crystal  symmetry  theory  average distance between Ag and its 6 nearest neighbours [Å]
TaAg2CuS2Te2  Cmm2, No. 35  DFT (PBE)  2.832